compound & symmetry & case & theory & remark & result \\
\hline
4H-CSi & - & Fe in an interstitial position, direction-averaged, 4H stacking, 1 × 10²⁰ uncharged defects per cm³, 2 unpaired e⁻ per defect & r²SCAN + T-matrix and Boltzmann transport & this method missed its lab check; leaves out scattering by the defect's spin or reorientation; rough, as an atom is too loosely held to be harmonic & 300 K lattice thermal conductivity with phonon MFPs boundary-limited to 20 nm 22.0 W/m-K; 300 K lattice thermal conductivity with phonon MFPs boundary-limited to 100 nm 41.2 W/m-K; 300 K lattice thermal conductivity with phonon MFPs boundary-limited to 1000 nm 66.8 W/m-K \\
GaInO4Zn & R3m & W atom occupying a Ga lattice site, ordered cell, defect charge +3, defect density 1e20 cm⁻³, scattering by free carriers not included & r²SCAN + T-matrix and Boltzmann transport & this method missed its lab check on dopants that give free carriers; the defect's scattering is probably a little low; the real, disordered material conducts heat much less well & lattice thermal conductivity perpendicular to the c axis at room temperature 18.6 W/m-K; c-axis lattice thermal conductivity κL at room temperature 15.7 W/m-K \\
diamond (C) & - & Zn in an interstitial position, 1E20 defects/cc, defect charge +2, free-carrier scattering off & HSE06 (partly with r²SCAN force constants) + T-matrix and Boltzmann transport & the same calculation in r2SCAN missed its lab check on dopants that give free carriers; may not be converged in the phonon mesh; from a small supercell, whose images affect the defect strongly & lattice thermal conductivity κL at room temperature with the defect modeled as a massless force-constant perturbation 478 W/m-K \\
AlN & - & Sr atom occupying an Al lattice site, defects of charge -1 at 1×10²⁰ cm⁻³, no scattering by free electrons or holes, mean over crystal directions & r²SCAN + T-matrix and Boltzmann transport & this method missed its lab check on dopants that give free carriers & lattice thermal conductivity κL at room temperature in the mass-only approximation for defect scattering 166 W/m-K \\